BeCdSSe (P3m1), (0001)-plane biaxial strain: -2.25%
functional: LDA
mean electron mass: 0.12 electron masses

Ga2AlP2As (I-4m2)
functional: PBEsol
remark: doubtful
mean electron mass: 0.14 electron masses

cubic BAs (F-43m), (001)-plane biaxial strain: +2%
functional: GFN1-xTB (tight binding)
mean electron mass: 0.38 electron masses

BeCdZnTe3 (P3m1)
functional: TASK
mean electron mass: 0.18 electron masses

B1 SrS, -1.2% strain applied along the [111] axis
functional: optB88-vdW
mean electron mass: 0.45 electron masses

ZB InP, at p = 6 GPa
functional: PBEsol
mean electron mass: 0.07 electron masses
lab value: InP (F-43m) at ambient pressure: electron mass 0.079 m_e (interband magnetooptic transitions)

TiSiC2 (P-4m2)
functional: BLYP
mean electron mass: 0.53 electron masses

AlBPSb (P3m1), at p = 12 GPa
functional: PBEsol
mean electron mass: 0.34 electron masses

rock-salt MgO
functional: GLLB-SC
mean electron mass: 0.41 electron masses

LiI (Fm-3m), (001)-plane biaxial strain: +1.5%
functional: PBE+D3
mean electron mass: 0.29 electron masses

B2AsSb (R3m), +3% strain applied along the [0001] axis
functional: LDA
mean electron mass: 0.30 electron masses

lime (CaO)
functional: PBE
mean electron mass: 0.58 electron masses
lab value: CaO (phase not stated): electron mass 0.68 m_e (700 to 800 K, polaron, Hall mobility)

InAlO3 (R3m)
functional: PW91
mean electron mass: 0.25 electron masses

hexagonal Li3Sb (P63/mmc)
functional: PBE
mean electron mass: 0.29 electron masses

YGaN2 (P-4m2), (110)-plane biaxial strain: +0.75%
functional: LAK
mean electron mass: 0.24 electron masses

rutile SnO2, (001)-plane biaxial strain: +1.5%
functional: mBJ
mean electron mass: 0.29 electron masses
lab value: unstrained SnO2 (P42/mnm): electron mass 0.3 m_e (density-of-states)